* CeSn3 (Pm-3m): RPBE cell parameter a 4.769 Å [lab value: a = 4.71 Å (L1_2)]